Simulation summary

## Pb2Ca2SbBiSe (I4mm)
HSE06 results
volume: 34.1 Å3/atom

## Ga₇InSe₇S (P3m1), +2% (0001) biaxial strain
HSE06@PBE results
theoretical band gap: 1.12 eV

## ordered Ta₀.₅Nb₀.₅N (Pmma)
WC results
density of states within about 0.2 eV of the Fermi energy: 0.192 states/eV per atom

## Mo₄Zr₄SiGe₃ (Pm)
r2SCAN results
incompressibility: 180 GPa

## Ni₅Co (C2/m)
WC results
magnetic moment per atom: 0.79 Bohr magnetons per atom

## C₆H₈Br₂N₂Ni (P2/c)
HSE06 results
theoretical band gap: 3.57 eV

## SnAu₆Sr₂ (Fm3̄m)
WC results
density of states within about 0.2 eV of the Fermi energy: 0.358 states/eV per atom

## SnRh₂Ba (P6₃/mmc), -3% (101̄0) biaxial strain
PBEsol results
remark: doubtful: the cell may not be fully relaxed
density of states within about 0.2 eV of the Fermi energy: 0.580 states/eV per atom
average in-plane stress (σxx + σyy)/2 (tensile > 0): -3.251 GPa

## BaSe2Mo2O11 (Cmc21), +2.25% biaxial strain in the (010) plane
optB88-vdW results
effective mass of electrons: 2.23 m0

## Pu4SeS3 (Pm-3m), +0.8% biaxial strain in the (001) plane
PBEsol results
density of states within about 0.2 eV of the Fermi energy: 3.244 states/eV per atom
degree of spin polarisation around EF: 89.72 %
largest single-site spin moment (m_max): 4.913 μ_B
average in-plane stress (σxx + σyy)/2 (tensile > 0): 1.766 GPa

## spinel Ti₂ZnO₄, +2% biaxial strain in (111), no Poisson relaxation
PET-MAD-S 1.6 (machine-learned potential) results
strain energy per atom: 10.59 meV per atom
average in-plane stress (σxx + σyy)/2 (tensile > 0): 7.715 GPa

## GaBaGeF (P4/nmm)
PET-MAD-S 1.6 (machine-learned potential) results
volume: 22.3 Å3/atom

## InAl2 (P-3m1), -3% biaxial strain in the (0001) plane, other dimensions held
PBEsol results
lowest zone-center optical phonon frequency (negative if imaginary): 45.84 cm-1

## Ag₂Pt₅V (I4/mmm)
r2SCAN results
density of states within about 0.2 eV of the Fermi energy: 0.974 states/eV per atom

## Mn₅V₄ (I4/mmm), +3% [001]/[100] shear strain
r2SCAN results
density of states within about 0.2 eV of the Fermi energy: 0.852 states/eV per atom
strain energy per atom: 3.320 meV per atom
shear stress τ: 2.972 GPa

## Ga₂CS (I4̄2d)
SevenNet-l3i5 (machine-learned potential) results
lowest zone-center optical phonon frequency (negative if imaginary): 100.9 cm-1

## ReV (Imma)
BLYP results
theoretical band gap: 0.00 eV

## IrTa₂ (I4/mmm), uniaxially strained by +1% along [001]
r2SCAN results
volume: 16.9 Å3/atom

## HfZr₄SiN₂ (P6̄m2)
HSE12s results
density of states within about 0.2 eV of the Fermi energy: 0.520 states/eV per atom

## CuIr₃N (Pm3̄m)
HSE06 results
incompressibility: 292 GPa

## TaLu₆O₁₂ (R3̄)
MACE-MPA-0 (machine-learned potential) results
formation energy per atom: -3.64 eV/atom

## MoHf₂As₆ (C222)
mBEEF results
remark: doubtful
density of states within about 0.2 eV of the Fermi energy: 0.483 states/eV per atom

## InLaCa₂Si (I4mm)
SCAN results
density of states within about 0.2 eV of the Fermi energy: 0.956 states/eV per atom

## Na2LiCa6N3Se3 (C2/m)
PBEsol results
orientationally averaged effective hole mass (harmonic average): 0.400 m0

## Si3Ge5 (R3m)
PBEsol results
volume: 21.7 Å3/atom

## CePtSi (I41md)
HSE06 results
theoretical band gap: 0.00 eV
experiment: band gap 0 eV (a metal, no gap)

## ordered In₀.₆Ga₀.₄Sb (P4/mmm)
HSE06 results
density of states within about 0.2 eV of the Fermi energy: 0.445 states/eV per atom

## CrS2 (Fmm2)
r2SCAN+D3(BJ) results
median optical excitation energy: 2.908 eV

## Al₃WTi₂Sc₂ (I4̄m2)
PET-OMat-S (machine-learned potential) results
second-order elastic constant C44: 74.65 GPa
Hill-averaged Poisson ratio: 0.322
vL (polycrystal): 5.535 km s⁻¹
transverse acoustic velocity vT in polycrystalline form: 2.838 km s⁻¹
elastic-constant Debye temperature TD: 364.2 K

## AgCdHgBSe4 (I-4), +2% uniaxial strain along [100]
evGW0@r2SCAN results
theoretical lowest direct band-gap energy E_dir: 0.662 eV

## Re (P6₃/mmc)
MS0 results
volume: 14.4 Å3/atom

## ordered In₀.₅Al₀.₅Sb (R3m), +2% (0001) biaxial strain
PET-OMAD-S (machine-learned potential) results
lowest zone-center optical phonon frequency (negative if imaginary): 43.51 cm-1